{"compound": "RbAsCl2F2", "space_group": "C2, #5", "method": "WC", "remark": "doubtful: it includes the strain energy of another functional's geometry", "ΔE_mix vs. C2 RbAsF4 and C2 RbAsCl4 [meV per atom]": 1.210}
{"compound": "Rb2As2Cl3F5", "space_group": "P1, #1", "method": "DFT (PBEsol)", "remark": "doubtful: the cell and its end members may not have kept one structure", "ΔE_mix vs. C2 RbAsF4 and C2 RbAsCl4 [meV per atom]": 0.681}